Simulation summary

antipolar orthorhombic (Pbca) ZrO2 with Sc on 6.25% of cation sites, compensating vacancies on 1.56% and uncompensated vacancies on 1.56% of O sites, stress-free, one quasi-random Zr30Sc2O62 cell by HSE06 on r2SCAN+rVV10 geometries (remark: not checked against measurements) => highest filled level relative to the polar Pca21 phase's (aligned at the anions) -0.07 eV, lowest empty level relative to the polar Pca21 phase's (aligned at the anions) -0.12 eV